Computed values

Compound, Functional, Remark, "Adatom binding energy at the foot of the step, relative to the free atom (negative if bound) [eV]"
"single gold adatom at the B-type step edge, with its triangular microfacet, on silver (111)", r²SCAN+rVV10, this method missed its lab check on metal adatoms, -3.768
"single antimony adatom at an A-type step, with its square microfacet, on Os(0001)", RPBE, not checked against measurements, -4.885
"single palladium adatom at the B-type step edge, with its triangular microfacet, on iridium (111)", GGA-PBEsol, the same calculation in r2SCAN+rVV10 missed its lab check on metal adatoms, -4.766
"single hafnium adatom at an A-type step, with its square microfacet, on Pd(111)", RPBE, "the same calculation in r2SCAN+rVV10 missed its lab check on metal adatoms; the adatom is metastable, as it's lower once it enters or rearranges the surface; the slab's magnetism may be an artefact", -8.044
single Ti adatom at a close-packed step on vicinal Nb(110), RPBE, the same calculation in r2SCAN+rVV10 missed its lab check on metal adatoms; functionals disagree on its spin; the slab's magnetism may be an artefact, -4.861
a single Mo adatom at a close-packed step of Au(100), RPBE, "the same calculation in r2SCAN+rVV10 missed its lab check on metal adatoms; the adatom is metastable, as it's lower once it enters or rearranges the surface", -2.821
single Fe adatom at a close-packed step on vicinal Pt(100), RPBE, the same calculation in r2SCAN+rVV10 missed its lab check on metal adatoms, -4.723
single Bi adatom at a close-packed step on vicinal Al(100), GGA-PBEsol, the same calculation in r2SCAN+rVV10 missed its lab check on metal adatoms, -3.618